First-principles data

Crystal  Space group  Method  Result
MoCrB2  Amm2  r2SCAN meta-GGA  surface energy of the most stable facet and termination 3.30 J/m^2
KAuTl  Pnma  r2SCAN meta-GGA  net spin moment 0.00 μ_B/atom